crystal	symmetry	functional	net magnetic moment [μB/atom]
FeBi2O6	Pnnm	HSE06	0.26